Calculations on the (Sc<sub>Zr</sub> + Cl<sub>O</sub>) complex in monoclinic ZrO<sub>2</sub> in P2<sub>1</sub>/c, no. 14 (charge +1, spin 1/2, on the O site with 3 Zr at a mean 2.09 Å, about C1 symmetry, nucleus: Zr with 7 O at 2.06 to 2.26 Å, 2.26 Å from the atom with the most spin) with DD-PBE0 on HSE06 geometries (remark: this charge is never the stable one) yield a C<sub>Q</sub>(⁹¹Zr) of -27.9 MHz and a local spin population from Voronoi analysis of -0.007 electrons.